Simulation summary

[r²SCAN] Sr atom inserted into amorphous SiBCN containing 8% H, in the 0 charge state, mean over the most stable site of each cell (remark: not checked against measurements; the glass is a bond-switching model; the guest binds to a flaw of the glass in some cells; the glass settled further in some cells): incorporation energy with respect to bulk Sr = -3.03 eV, solution energy relative to an isolated Sr atom = -4.86 eV
[RPBE on r2SCAN geometries] NbSi2 (niobium disilicide) (#180), Ge interstitial (Ge_i) (remark: not checked against measurements; it pushes an atom of Si off its site): E_sol(Ge) vs. bulk Ge = 3.64 eV
[r2SCAN+rVV10 on r2SCAN geometries] excess Ag atom dissolved in OSG (SiCOH) with 1 methyl : 3 Si, -1 charge state, Fermi level at the middle of the gap, averaged over supercells using the most stable site in each (remark: not checked against measurements; the glass is a bond-switching model): incorporation energy with respect to bulk Ag = 4.33 eV, solution energy relative to an isolated Ag atom = 1.16 eV
[r²SCAN] Ni3Si (trinickel silicide) (#221), Bi on the Si site (Bi_Si), chemical-potential range limited by precipitation of the pure elements or by vacancies forming spontaneously, without other compounds as competing phases (remark: not checked against measurements): solution energy of Bi under Ni-rich conditions, relative to bulk Bi = 1.72 eV, solution energy of Bi under Si-rich conditions, relative to bulk Bi = 3.46 eV
[optB86b-vdW on r2SCAN geometries] Mo3Al (#223), Zr on the Mo site (Zr_Mo) (remark: not checked against measurements): Zr impurity formation energy, referenced to bulk Zr and bulk Mo = 0.20 eV
[r²SCAN] Au (Fm-3m), Al on Au's site (remark: not checked against measurements): E_sol(Al) vs. bulk Al = -0.77 eV
[PBEsol on r2SCAN geometries] Ag (Fm3̄m, #225), substitutional Be (remark: not checked against measurements): E_sol(Be) vs. bulk Be = 0.69 eV
[RPBE on r2SCAN geometries] Pd2Si (palladium silicide) (#189), K on the Pd site (K_Pd), most favorable crystallographically distinct site (remark: not checked against measurements): K impurity formation energy, referenced to bulk K and bulk Pd = 2.60 eV
[RPBE on r2SCAN geometries] Y_i in amorphous NbN, inserted into the largest voids, then relaxed, average over sites (remark: not checked against measurements; a learned potential made the glass; the glass settled further at some sites): incorporation energy with respect to bulk Y = -0.88 eV
[r²SCAN] AuAl2 (purple plague) (#225), Zn on the Al site (Zn_Al), chemical-potential range limited by precipitation of the pure elements or by vacancies forming spontaneously, without other compounds as competing phases (remark: not checked against measurements): solution energy of Zn under Au-rich conditions, relative to bulk Zn = -0.20 eV, solution energy of Zn under Al-rich conditions, relative to bulk Zn = 0.53 eV
[RPBE on r2SCAN geometries] HfB2 (hafnium diboride) (#191), Mn on the B site (Mn_B), chemical-potential range limited by precipitation of the pure elements or by vacancies forming spontaneously, without other compounds as competing phases (remark: not checked against measurements; may not be converged with the cell's size): solution energy of Mn under Hf-rich conditions, relative to bulk Mn = 3.35 eV, solution energy of Mn under B-rich conditions, relative to bulk Mn = 4.82 eV
[RPBE on r2SCAN geometries] NbAl3 (niobium trialuminide) (#139), Co on the Nb site (Co_Nb) (remark: not checked against measurements): Co impurity formation energy, referenced to bulk Co and bulk Nb = 1.51 eV